DFT results

The reaction Si(nBu)(OH)3 → C4H11O3Si* + H* (by C-H scission; Si(nBu)(OH)3 = butyltrihydroxysilane) on clean (110) facet of W (1.13 nm² supercell) was studied in r2SCAN+rVV10 (remark: crowded by its periodic images), where its Bader charge of the reacting C atom at the transition state equals -1.03 e and its Bader charge of the reacting H atom at the transition state equals -0.17 e.

The reaction Ru(tmm)(CO)3 → Ru(tmm)(CO)2* + CO* (Ru(tmm)(CO)3 = tricarbonyl(trimethylenemethane)ruthenium) at a full inhibitor layer of trimethylamine (bound by NMe3 → C3H8N* + ½ H2; 3.2 per nm²), less one molecule per cell, on clean (0001) facet of Ru (1.57 nm² supercell) was studied in r2SCAN+rVV10 (remark: the inhibitors move aside, over an unknown barrier), where its Bader charge of the reacting C atom at the transition state equals 0.47 e.

The reaction [C4H10N]H* + RuO4 → [C4H10N]ORuO2(OH)* at a full inhibitor layer of butylamine (bound by BuNH2 → C4H11N*; 1.7 per nm²), less one molecule per cell, on a-Si3N4 slab terminated by NH2 (4.3 nm⁻²) and NH (4.3 nm⁻²) (1.16 nm² supercell) was studied in r2SCAN+rVV10 (remark: an unconfirmed saddle; one patch of a glass that a learned potential made; the slab has a lower form), where its Bader charge of the reacting C atom at the transition state equals -0.07 e and its Bader charge of the reacting H atom at the transition state equals 0.39 e.

The reaction Mo(PhEt)2 → C16H19Mo* + H* (by C-H scission; Mo(PhEt)2 = bis(ethylbenzene)molybdenum) at a full inhibitor layer of acetylacetone (enol) (bound by Hacac → C5H7O2* + ½ H2; 3.3 per nm²) on bare Mo(110) (1.54 nm² cell) was studied in r2SCAN+rVV10, where its Bader charge of the reacting C atom at the transition state equals -0.27 e and its Bader charge of the reacting H atom at the transition state equals -0.21 e.

Within r2SCAN+rVV10, the reaction CoCp2 → C10H9Co* + H* (by C-H scission; CoCp2 = bis(cyclopentadienyl)cobalt) at a full inhibitor layer of acetylacetone (enol) (bound by Hacac → C5H7O2* + ½ H2; 2.7 per nm²) on clean (111) facet of Cu (1.48 nm² supercell) (remark: the inhibitors move aside, over an unknown barrier) is found to have a Bader charge of the reacting C atom at the transition state of -0.31 e and a Bader charge of the reacting H atom at the transition state of -0.04 e.

The reaction Br* + H* → HBr(g) (recombinative desorption) at an atom of a step's edge and a top atom bonded to it (Si-Br and C-H) on H-precovered 4H-SiC(000-1) surface with bilayer steps, bare only where the reaction needs open sites (2.62 nm² surface cell) was studied in r2SCAN+rVV10 (remark: the saddle may be that of another motion), where its Bader charge of the reacting C atom at the transition state equals -2.79 e, its Bader charge of the reacting Si atom at the transition state equals 2.73 e, its Bader charge of the reacting H atom at the transition state equals 0.15 e and its Bader charge of the reacting Br atom at the transition state equals -0.11 e.